Calculated properties

Q: What does PET-OMAD-S (machine-learned potential) give for PtPd2Se6 (C2/m) (remark: doubtful: it includes the strain energy of another functional's geometry)?
A: The ΔEf is -0.3 eV per atom.

Q: What does PET-OMat-S (machine-learned potential) give for CeFe2Al3 (P6/mmm)?
A: The ΔEf is -0.3 eV per atom.

Q: What does r2SCAN+rVV10 give for Hf2FeIr3 (Cmmm) (remark: doubtful: it includes the strain energy of another functional's geometry)?
A: The ΔEf is -0.8 eV per atom.

Task: estimate the SCAN result for HgInTeI (P3m1) (remark: doubtful: it includes the strain energy of another functional's geometry).
Answer: ΔEf -0.4 eV per atom

Task: estimate the PBE+U result for GdFe4Al8 (I4/mmm).
Answer: ΔEf -0.4 eV per atom

Q: What does LDA give for Zr3Ti2S7Se3 (P3m1) (remark: doubtful: it includes the strain energy of another functional's geometry)?
A: The ΔEf is -1.5 eV per atom.

Q: What does PET-OMat-S (machine-learned potential) give for Mg4Pt3Al (P4/mmm)?
A: The ΔEf is -0.7 eV per atom.

Q: What does MS1 give for HfZr2GeO8 (Cmmm)?
A: The ΔEf is -3.1 eV per atom.

Q: What does HSE06+D3(BJ) give for NbTaS2Se2 (C2/m) (remark: doubtful: it includes the strain energy of another functional's geometry)?
A: The ΔEf is -1.0 eV per atom.

Q: What does r2SCAN give for LaNiAl (P-62m)?
A: The ΔEf is -0.5 eV per atom.

Q: What does LDA give for LiAgGa2Se4 (I-4) (remark: doubtful: it includes the strain energy of another functional's geometry)?
A: The ΔEf is -0.6 eV per atom.

Q: What does PET-OMat-S (machine-learned potential) give for NaGaSb (C2/m)?
A: The ΔEf is -0.3 eV per atom.

Q: What does PBEsol give for La3InN2 (P63/mmc)?
A: The ΔEf is -1.1 eV per atom.

Q: What does RPA@r2SCAN give for Sr2RhH5 (I4mm)?
A: The ΔEf is -0.6 eV per atom.

Q: What does rev-vdW-DF2 give for P4Se2S3 (C2/c)?
A: The ΔEf is -0.1 eV per atom.

Q: What does PET-OMat-S (machine-learned potential) give for HfZrS3Te (P3m1) (remark: doubtful: it includes the strain energy of another functional's geometry)?
A: The ΔEf is -1.4 eV per atom.

Task: estimate the HSE06 result for CO2 (P42/mnm) (remark: doubtful: it includes the strain energy of another functional's geometry).
Answer: ΔEf -1.3 eV per atom

Q: What does LAK give for ZrVW (Imma) (remark: doubtful: it includes the strain energy of another functional's geometry)?
A: The ΔEf is 0.0 eV per atom.

Task: estimate the SCAN result for MgLa2CoAg (P4/mmm) (remark: doubtful: it includes the strain energy of another functional's geometry).
Answer: ΔEf -0.1 eV per atom

Task: estimate the MACE-MPA-0 (machine-learned potential) result for ordered Hf0.5Zr0.5C (P-3m1).
Answer: ΔEf -0.9 eV per atom

Q: What does LDA give for PbMgSn2S4 (Cmmm)?
A: The ΔEf is -0.9 eV per atom.

Task: estimate the HSE06 result for NaAlSSe (R3m) (remark: doubtful: it includes the strain energy of another functional's geometry).
Answer: ΔEf -1.2 eV per atom

Task: estimate the vdW-DF-C09 result for CoCu3Al6 (P3m1) (remark: doubtful: it includes the strain energy of another functional's geometry).
Answer: ΔEf -0.3 eV per atom

Task: estimate the RPA@r2SCAN result for Ti4MoRu3 (P4/mmm).
Answer: ΔEf -0.6 eV per atom